{"compound": "LaScBiAlO6", "space_group": "R3", "method": "B3LYP", "remark": "doubtful: it includes the strain energy of another functional's geometry", "energy relative to the composition-weighted average of La₂BiAlO₆ and Sc₂BiAlO₆ in their R3̄ forms [meV/atom]": 24.14}